Simulation summary

Q: What does DFT (PBEsol) give for Sn at the Al position (Sn_{Al}) in CuAlGe₂P₄ (I4̄) (1 in every 4 substituted)?
A: The calculated widest DOS gap near the Fermi level EF is 0.310 eV and the calculated occupied-unoccupied gap is 0.000 eV.

Q: What does DFT (PBEsol) give for a 2D form of Bi₃SbSe₃Te₃?
A: The calculated widest DOS gap near the Fermi level EF is 0.829 eV and the calculated occupied-unoccupied gap is 0.829 eV.